Simulation summary

According to r²SCAN, ScMnBi2 [Pnnm] has a magnetic anisotropy field calculated with the r2SCAN functional of 2.9 T, a r²SCAN magnetic hardness parameter of 1.81, an upper limit of (BH)_max in r2SCAN of 40 kJ/m³ and a r²SCAN-calculated μ_0M_s of 0.45 T.